Calculations on the (11-20) surface of MgCdZnSe3 (P3m1) (6.2 Å film) with TASK yield a valence band maximum below the vacuum level of 6.01 eV.